DFT results

α-caesium tin bromide, temperature: 300 / PET-OMAD, anharmonic (SCPH) (on a structure that the potential relaxed and DFT didn't) / lowest static mode wavenumber in the superlattice at 300 K from SCPH using a machine-learned force field: -9 cm⁻¹ / static-limit frequency of the lowest-lying mode that doubles the unit cell, from SCPH at 300 K with a machine-learned force field: -9 cm⁻¹ / lowest static optical phonon frequency at Γ, if that mode is polar (SCPH, ML potential, 300 K): 29 cm⁻¹ / σ^A(300 K) from SCPH using an ML potential: 0.52 / dynamical stabilization temperature (SCPH, machine-learned potential): 400 K
CsNaSiF6 (F-43m), temperature: 300 / PET-MAD, anharmonic (SCPH), on a structure that the potential relaxed and DFT didn't / lowest static mode wavenumber in the superlattice at 300 K from SCPH using a machine-learned force field: 23 cm⁻¹ / static-limit frequency of the lowest-lying mode that doubles the unit cell, from SCPH at 300 K with a machine-learned force field: 29 cm⁻¹ / lowest static optical phonon frequency at Γ, if that mode is polar (SCPH, ML potential, 300 K): 112 cm⁻¹ / σ^A(300 K) from SCPH using an ML potential: 0.25 / MLIP-based SCPH lattice vibrational free energy at 300 K: 17.7 meV per atom / dynamical stabilization temperature (SCPH, machine-learned potential): 0.0 K
Y2GeS (I4_1/amd), temperature: 300 / PET-OMAD, anharmonic (SCPH), on a structure that the potential relaxed and DFT didn't / lowest static mode wavenumber in the superlattice at 300 K from SCPH using a machine-learned force field: 35 cm⁻¹ / static-limit frequency of the lowest-lying mode that doubles the unit cell, from SCPH at 300 K with a machine-learned force field: 62 cm⁻¹ / anharmonicity measure σ including zero-point motion at 300 K from SCPH with a machine-learned potential: 0.17 / MLIP-based SCPH lattice vibrational free energy at 300 K: -16.8 meV per atom / dynamical stabilization temperature (SCPH, machine-learned potential): 0.0 K / anharmonicity measure σ^A at 300 K without zero-point motion (SCPH, machine-learned potential): 0.17
La3Si3F2 (Cmcm), temperature: 300 / PET-OMat, anharmonic (SCPH), on a structure that the potential relaxed and DFT didn't / lowest static mode wavenumber in the superlattice at 300 K from SCPH using a machine-learned force field: 38 cm⁻¹ / static-limit frequency of the lowest-lying mode that doubles the unit cell, from SCPH at 300 K with a machine-learned force field: 87 cm⁻¹ / σ^A(300 K) from SCPH using an ML potential: 0.24 / MLIP-based SCPH lattice vibrational free energy at 300 K: -14.2 meV per atom / dynamical stabilization temperature (SCPH, machine-learned potential): 0.0 K
Ca2Ti3O8 (C2/m), temperature: 300 / PET-MAD, anharmonic (SCPH), on a structure that the potential relaxed and DFT didn't / lowest static mode wavenumber in the superlattice at 300 K from SCPH using a machine-learned force field: 69 cm⁻¹ / static-limit frequency of the lowest-lying mode that doubles the unit cell, from SCPH at 300 K with a machine-learned force field: 78 cm⁻¹ / σ^A(300 K) from SCPH using an ML potential: 0.26 / MLIP-based SCPH lattice vibrational free energy at 300 K: 47.5 meV per atom / dynamical stabilization temperature (SCPH, machine-learned potential): 0.0 K
ilmenite-type silver metaantimonate, temperature: 300 / PET-MAD, anharmonic (SCPH), on a structure that the potential relaxed and DFT didn't / lowest static mode wavenumber in the superlattice at 300 K from SCPH using a machine-learned force field: -10 cm⁻¹ / static-limit frequency of the lowest-lying mode that doubles the unit cell, from SCPH at 300 K with a machine-learned force field: -10 cm⁻¹ / σ^A(300 K) from SCPH using an ML potential: 0.23 / dynamical stabilization temperature (SCPH, machine-learned potential): 740 K
CsAl2OF5 (I-4m2), temperature: 300 / PET-MAD, anharmonic (SCPH), on a structure that the potential relaxed and DFT didn't / lowest static mode wavenumber in the superlattice at 300 K from SCPH using a machine-learned force field: 48 cm⁻¹ / static-limit frequency of the lowest-lying mode that doubles the unit cell, from SCPH at 300 K with a machine-learned force field: 48 cm⁻¹ / lowest static optical phonon frequency at Γ, if that mode is polar (SCPH, ML potential, 300 K): 70 cm⁻¹ / σ^A(300 K) from SCPH using an ML potential: 0.22 / MLIP-based SCPH lattice vibrational free energy at 300 K: 34.4 meV per atom / dynamical stabilization temperature (SCPH, machine-learned potential): 0.0 K
TlAgF4 (R-3m), temperature: 300 / PET-OMAD, anharmonic (SCPH) (on a structure that the potential relaxed and DFT didn't) / lowest static mode wavenumber in the superlattice at 300 K from SCPH using a machine-learned force field: 29 cm⁻¹ / static-limit frequency of the lowest-lying mode that doubles the unit cell, from SCPH at 300 K with a machine-learned force field: 29 cm⁻¹ / lowest static optical phonon frequency at Γ, if that mode is polar (SCPH, ML potential, 300 K): 56 cm⁻¹ / σ^A(300 K) from SCPH using an ML potential: 0.41 / MLIP-based SCPH lattice vibrational free energy at 300 K: -20.9 meV per atom / dynamical stabilization temperature (SCPH, machine-learned potential): 0.0 K
CsCd4P3 (P4/mmm), temperature: 300 / PET-OMAD, anharmonic (SCPH) (on a structure that the potential relaxed and DFT didn't) / lowest static mode wavenumber in the superlattice at 300 K from SCPH using a machine-learned force field: 16 cm⁻¹ / static-limit frequency of the lowest-lying mode that doubles the unit cell, from SCPH at 300 K with a machine-learned force field: 16 cm⁻¹ / lowest static optical phonon frequency at Γ, if that mode is polar (SCPH, ML potential, 300 K): 38 cm⁻¹ / σ^A(300 K) from SCPH using an ML potential: 0.36 / MLIP-based SCPH lattice vibrational free energy at 300 K: -52.6 meV per atom / dynamical stabilization temperature (SCPH, machine-learned potential): 0.0 K
Cs2AcIO6 (Fm-3m), temperature: 300 / PET-MAD, anharmonic (SCPH), on a structure that the potential relaxed and DFT didn't / lowest static mode wavenumber in the superlattice at 300 K from SCPH using a machine-learned force field: 48 cm⁻¹ / static-limit frequency of the lowest-lying mode that doubles the unit cell, from SCPH at 300 K with a machine-learned force field: 70 cm⁻¹ / σ^A(300 K) from SCPH using an ML potential: 0.21 / MLIP-based SCPH lattice vibrational free energy at 300 K: 15.5 meV per atom / dynamical stabilization temperature (SCPH, machine-learned potential): 0.0 K
BaSn4Te5 (I4/mmm), temperature: 300 / PET-OMAD, anharmonic (SCPH) (on a structure that the potential relaxed and DFT didn't) / lowest static mode wavenumber in the superlattice at 300 K from SCPH using a machine-learned force field: 5 cm⁻¹ / static-limit frequency of the lowest-lying mode that doubles the unit cell, from SCPH at 300 K with a machine-learned force field: 9 cm⁻¹ / lowest static optical phonon frequency at Γ, if that mode is polar (SCPH, ML potential, 300 K): 8 cm⁻¹ / σ^A(300 K) from SCPH using an ML potential: 0.45 / MLIP-based SCPH lattice vibrational free energy at 300 K: -90.1 meV per atom / dynamical stabilization temperature (SCPH, machine-learned potential): 250 K
CaNiF6 (R-3m), temperature: 300 / PET-OMat, anharmonic (SCPH) (on a structure that the potential relaxed and DFT didn't) / lowest static mode wavenumber in the superlattice at 300 K from SCPH using a machine-learned force field: -30 cm⁻¹ / static-limit frequency of the lowest-lying mode that doubles the unit cell, from SCPH at 300 K with a machine-learned force field: 26 cm⁻¹ / σ^A(300 K) from SCPH using an ML potential: 0.29
KI (potassium iodide) (Pm-3m), temperature: 300 / PET-OMAD, anharmonic (SCPH) (on a structure that the potential relaxed and DFT didn't) / lowest static mode wavenumber in the superlattice at 300 K from SCPH using a machine-learned force field: 15 cm⁻¹ / static-limit frequency of the lowest-lying mode that doubles the unit cell, from SCPH at 300 K with a machine-learned force field: 18 cm⁻¹ / lowest static optical phonon frequency at Γ, if that mode is polar (SCPH, ML potential, 300 K): 66 cm⁻¹ / σ^A(300 K) from SCPH using an ML potential: 0.46 / MLIP-based SCPH lattice vibrational free energy at 300 K: -94.1 meV per atom / dynamical stabilization temperature (SCPH, machine-learned potential): 0.0 K
LiBeAs (P4/nmm), temperature: 300 / PET-OMAD, anharmonic (SCPH), on a structure that the potential relaxed and DFT didn't / lowest static mode wavenumber in the superlattice at 300 K from SCPH using a machine-learned force field: 56 cm⁻¹ / static-limit frequency of the lowest-lying mode that doubles the unit cell, from SCPH at 300 K with a machine-learned force field: 56 cm⁻¹ / σ^A(300 K) from SCPH using an ML potential: 0.26 / MLIP-based SCPH lattice vibrational free energy at 300 K: 20.4 meV per atom / dynamical stabilization temperature (SCPH, machine-learned potential): 0.0 K
Ni2P3S (P-1), temperature: 300 / PET-MAD, anharmonic (SCPH), on a structure that the potential relaxed and DFT didn't / lowest static mode wavenumber in the superlattice at 300 K from SCPH using a machine-learned force field: 43 cm⁻¹ / static-limit frequency of the lowest-lying mode that doubles the unit cell, from SCPH at 300 K with a machine-learned force field: 43 cm⁻¹ / anharmonicity measure σ including zero-point motion at 300 K from SCPH with a machine-learned potential: 0.17 / MLIP-based SCPH lattice vibrational free energy at 300 K: 24.5 meV per atom / dynamical stabilization temperature (SCPH, machine-learned potential): 0.0 K
NaCd4P3 (P4/mmm), temperature: 300 / PET-OMAD, anharmonic (SCPH) (on a structure that the potential relaxed and DFT didn't) / lowest static mode wavenumber in the superlattice at 300 K from SCPH using a machine-learned force field: -7 cm⁻¹ / static-limit frequency of the lowest-lying mode that doubles the unit cell, from SCPH at 300 K with a machine-learned force field: -7 cm⁻¹ / σ^A(300 K) from SCPH using an ML potential: 0.37 / MLIP-based SCPH lattice vibrational free energy at 300 K: -55.2 meV per atom
Na3AuTe (P4/nmm), temperature: 300 / PET-OMAD, anharmonic (SCPH) (on a structure that the potential relaxed and DFT didn't) / lowest static mode wavenumber in the superlattice at 300 K from SCPH using a machine-learned force field: -4 cm⁻¹ / static-limit frequency of the lowest-lying mode that doubles the unit cell, from SCPH at 300 K with a machine-learned force field: 2 cm⁻¹ / σ^A(300 K) from SCPH using an ML potential: 0.50 / MLIP-based SCPH lattice vibrational free energy at 300 K: -65.7 meV per atom / dynamical stabilization temperature (SCPH, machine-learned potential): 330 K
cubic perovskite sodium metatantalate, temperature: 300 / PET-OMAD, anharmonic (SCPH), on a structure that the potential relaxed and DFT didn't / lowest static mode wavenumber in the superlattice at 300 K from SCPH using a machine-learned force field: -34 cm⁻¹ / static-limit frequency of the lowest-lying mode that doubles the unit cell, from SCPH at 300 K with a machine-learned force field: -34 cm⁻¹ / lowest static optical phonon frequency at Γ, if that mode is polar (SCPH, ML potential, 300 K): 116 cm⁻¹ / σ^A(300 K) from SCPH using an ML potential: 0.31 / dynamical stabilization temperature (SCPH, machine-learned potential): 720 K
Li2AgPr3Cl12 (P-6), temperature: 300 / PET-OMat, anharmonic (SCPH), on a structure that the potential relaxed and DFT didn't / lowest static mode wavenumber in the superlattice at 300 K from SCPH using a machine-learned force field: -20 cm⁻¹ / static-limit frequency of the lowest-lying mode that doubles the unit cell, from SCPH at 300 K with a machine-learned force field: -19 cm⁻¹ / lowest static optical phonon frequency at Γ, if that mode is polar (SCPH, ML potential, 300 K): -20 cm⁻¹ / anharmonicity measure σ including zero-point motion at 300 K from SCPH with a machine-learned potential: 0.42 / anharmonicity measure σ^A at 300 K without zero-point motion (SCPH, machine-learned potential): 0.42
MgZrF6 (Fm-3m), temperature: 300 / PET-MAD, anharmonic (SCPH), on a structure that the potential relaxed and DFT didn't / lowest static mode wavenumber in the superlattice at 300 K from SCPH using a machine-learned force field: 16 cm⁻¹ / static-limit frequency of the lowest-lying mode that doubles the unit cell, from SCPH at 300 K with a machine-learned force field: 16 cm⁻¹ / σ^A(300 K) from SCPH using an ML potential: 0.27 / MLIP-based SCPH lattice vibrational free energy at 300 K: 13.1 meV per atom / dynamical stabilization temperature (SCPH, machine-learned potential): 160 K
RbGeI3 (rubidium germanium triiodide) (R-3c), temperature: 300 / PET-OMAD, anharmonic (SCPH) (on a structure that the potential relaxed and DFT didn't) / lowest static mode wavenumber in the superlattice at 300 K from SCPH using a machine-learned force field: -12 cm⁻¹ / static-limit frequency of the lowest-lying mode that doubles the unit cell, from SCPH at 300 K with a machine-learned force field: -6 cm⁻¹ / lowest static optical phonon frequency at Γ, if that mode is polar (SCPH, ML potential, 300 K): -12 cm⁻¹ / σ^A(300 K) from SCPH using an ML potential: 0.63
CsI (caesium iodide) (Fm-3m), temperature: 300 / PET-OMAD, anharmonic (SCPH) (on a structure that the potential relaxed and DFT didn't) / lowest static mode wavenumber in the superlattice at 300 K from SCPH using a machine-learned force field: 11 cm⁻¹ / static-limit frequency of the lowest-lying mode that doubles the unit cell, from SCPH at 300 K with a machine-learned force field: 18 cm⁻¹ / lowest static optical phonon frequency at Γ, if that mode is polar (SCPH, ML potential, 300 K): 52 cm⁻¹ / σ^A(300 K) from SCPH using an ML potential: 0.47 / MLIP-based SCPH lattice vibrational free energy at 300 K: -122.9 meV per atom / dynamical stabilization temperature (SCPH, machine-learned potential): 0.0 K
NaAsTe2 (R-3m), temperature: 300 / PET-OMAD, anharmonic (SCPH) (on a structure that the potential relaxed and DFT didn't) / lowest static mode wavenumber in the superlattice at 300 K from SCPH using a machine-learned force field: 25 cm⁻¹ / static-limit frequency of the lowest-lying mode that doubles the unit cell, from SCPH at 300 K with a machine-learned force field: 25 cm⁻¹ / lowest static optical phonon frequency at Γ, if that mode is polar (SCPH, ML potential, 300 K): 80 cm⁻¹ / σ^A(300 K) from SCPH using an ML potential: 0.38 / MLIP-based SCPH lattice vibrational free energy at 300 K: -61.5 meV per atom / dynamical stabilization temperature (SCPH, machine-learned potential): 0.0 K
Ba2BiScO5 (I4mm), temperature: 300 / PET-MAD, anharmonic (SCPH), on a structure that the potential relaxed and DFT didn't / lowest static mode wavenumber in the superlattice at 300 K from SCPH using a machine-learned force field: 35 cm⁻¹ / static-limit frequency of the lowest-lying mode that doubles the unit cell, from SCPH at 300 K with a machine-learned force field: 45 cm⁻¹ / lowest static optical phonon frequency at Γ, if that mode is polar (SCPH, ML potential, 300 K): 55 cm⁻¹ / σ^A(300 K) from SCPH using an ML potential: 0.26 / MLIP-based SCPH lattice vibrational free energy at 300 K: 2.6 meV per atom / dynamical stabilization temperature (SCPH, machine-learned potential): 0.0 K
cubic cesium triiodogermanate, temperature: 300 / PET-MAD, anharmonic (SCPH) (on a structure that the potential relaxed and DFT didn't) / lowest static mode wavenumber in the superlattice at 300 K from SCPH using a machine-learned force field: -23 cm⁻¹ / static-limit frequency of the lowest-lying mode that doubles the unit cell, from SCPH at 300 K with a machine-learned force field: -7 cm⁻¹ / lowest static optical phonon frequency at Γ, if that mode is polar (SCPH, ML potential, 300 K): -23 cm⁻¹ / σ^A(300 K) from SCPH using an ML potential: 0.86
Cs2NaBiO4 (I-4), temperature: 300 / PET-OMAD, anharmonic (SCPH) (on a structure that the potential relaxed and DFT didn't) / lowest static mode wavenumber in the superlattice at 300 K from SCPH using a machine-learned force field: -19 cm⁻¹ / static-limit frequency of the lowest-lying mode that doubles the unit cell, from SCPH at 300 K with a machine-learned force field: -19 cm⁻¹ / lowest static optical phonon frequency at Γ, if that mode is polar (SCPH, ML potential, 300 K): 38 cm⁻¹ / σ^A(300 K) from SCPH using an ML potential: 0.32
KBiF6 (R-3), temperature: 300 / PET-OMAD, anharmonic (SCPH) (on a structure that the potential relaxed and DFT didn't) / lowest static mode wavenumber in the superlattice at 300 K from SCPH using a machine-learned force field: 5 cm⁻¹ / static-limit frequency of the lowest-lying mode that doubles the unit cell, from SCPH at 300 K with a machine-learned force field: 5 cm⁻¹ / σ^A(300 K) from SCPH using an ML potential: 0.35 / MLIP-based SCPH lattice vibrational free energy at 300 K: -17.2 meV per atom
SrAlSbTe (P3m1), temperature: 300 / PET-OMAD, anharmonic (SCPH), on a structure that the potential relaxed and DFT didn't / lowest static mode wavenumber in the superlattice at 300 K from SCPH using a machine-learned force field: 24 cm⁻¹ / static-limit frequency of the lowest-lying mode that doubles the unit cell, from SCPH at 300 K with a machine-learned force field: 27 cm⁻¹ / lowest static optical phonon frequency at Γ, if that mode is polar (SCPH, ML potential, 300 K): 52 cm⁻¹ / σ^A(300 K) from SCPH using an ML potential: 0.24 / MLIP-based SCPH lattice vibrational free energy at 300 K: -47.8 meV per atom / dynamical stabilization temperature (SCPH, machine-learned potential): 0.0 K
K3Bi (tripotassium bismuthide) (P6_3/mmc), temperature: 300 / PET-OMAD, anharmonic (SCPH) (on a structure that the potential relaxed and DFT didn't) / lowest static mode wavenumber in the superlattice at 300 K from SCPH using a machine-learned force field: 10 cm⁻¹ / static-limit frequency of the lowest-lying mode that doubles the unit cell, from SCPH at 300 K with a machine-learned force field: 17 cm⁻¹ / σ^A(300 K) from SCPH using an ML potential: 0.36 / MLIP-based SCPH lattice vibrational free energy at 300 K: -89.2 meV per atom / dynamical stabilization temperature (SCPH, machine-learned potential): 0.0 K
KIF6 (potassium hexafluoroiodate(V)) (R-3), temperature: 300 / PET-OMAD, anharmonic (SCPH) (on a structure that the potential relaxed and DFT didn't) / lowest static mode wavenumber in the superlattice at 300 K from SCPH using a machine-learned force field: -5 cm⁻¹ / static-limit frequency of the lowest-lying mode that doubles the unit cell, from SCPH at 300 K with a machine-learned force field: 7 cm⁻¹ / σ^A(300 K) from SCPH using an ML potential: 0.45 / MLIP-based SCPH lattice vibrational free energy at 300 K: -24.4 meV per atom
CsSnI3 (caesium tin iodide) (Pm-3m), temperature: 300 / PET-OMAD, anharmonic (SCPH) (on a structure that the potential relaxed and DFT didn't) / lowest static mode wavenumber in the superlattice at 300 K from SCPH using a machine-learned force field: -12 cm⁻¹ / static-limit frequency of the lowest-lying mode that doubles the unit cell, from SCPH at 300 K with a machine-learned force field: -12 cm⁻¹ / lowest static optical phonon frequency at Γ, if that mode is polar (SCPH, ML potential, 300 K): 23 cm⁻¹ / σ^A(300 K) from SCPH using an ML potential: 0.63 / dynamical stabilization temperature (SCPH, machine-learned potential): 690 K
MgNi6ZnN2 (Fm-3m), temperature: 300 / PET-OMAD, anharmonic (SCPH), on a structure that the potential relaxed and DFT didn't / lowest static mode wavenumber in the superlattice at 300 K from SCPH using a machine-learned force field: 56 cm⁻¹ / static-limit frequency of the lowest-lying mode that doubles the unit cell, from SCPH at 300 K with a machine-learned force field: 86 cm⁻¹ / σ^A(300 K) from SCPH using an ML potential: 0.27 / MLIP-based SCPH lattice vibrational free energy at 300 K: 8.1 meV per atom / dynamical stabilization temperature (SCPH, machine-learned potential): 0.0 K